thermal ALD of Ru on Ru(0001) from RuF5, then SiH4, doses: 10 Pa for 2 s then 100 Pa for 10 s, with 5 s purges / a mean-field microkinetic model on optB88-vdW//rev-vdW-DF2 (worse than guessing on published processes) (remark: this model missed its lab check; some by-products' volatility is assumed; self-limited growth; the outcome rests on a by-product's vapour pressure, which is very unsure) / net number of Ru atoms deposited per unit area per cycle at 200 °C: 9.9 atoms/nm²